Compound & System & Functional & Remark & Energy change on moving the solute from an interstitial site in bulk W to the most stable segregation site [eV] \\
\hline
C at the Σ5 (210)[001] symmetric tilt grain boundary in bcc W & one solute atom per 0.90 nm² & GGA-PBEsol & the same calculation in r2SCAN missed its lab check & -2.76 \\